Calculated properties

pristine Cu(111), Sc atom (bonded to H and 11 C, and to Cu of the surface) of intact adsorbed ScCp3, areal coverage of 1.14 per square nanometer | r²SCAN+rVV10 (remark: partly dissociated, with a bond stretched by over 18%) | bond length Sc-H: 2.12 Å | shortest bond length Sc-C: 2.46 Å | longest bond length Sc-C: 2.62 Å | bond length Sc-Cu (to the surface): 3.40 Å | height above the adsorbate-free surface's top heavy atom: 3.4 Å